Simulation summary

Mn-substituted wurtzite ZnO (33.3% cation-site substitution), stress-free, one quasi-random Zn32Mn16O48 cell by HSE06 hybrid DFT (remark: not checked against measurements; an electronic state is unsure) -> static permittivity perpendicular to c (at fixed strain) 8.45, static permittivity along c (at fixed strain) 9.40
Mg-substituted wurtzite ZnS (16.7% cation-site substitution), stress-free, one quasi-random Zn40Mg8S48 cell by DFT-LDA (remark: not checked against measurements) -> static permittivity perpendicular to c (at fixed strain) 8.19, static permittivity along c (at fixed strain) 8.68, optical permittivity perpendicular to c 5.73, optical permittivity along c 5.85
Cd-substituted wurtzite ZnO (8.33% cation-site substitution), (0001) film at -1% biaxial strain, one quasi-random Zn44Cd4O48 cell by r²SCAN+rVV10 (remark: not checked against measurements) -> static permittivity perpendicular to c (at fixed strain) 8.91, static permittivity along c (at fixed strain) 9.65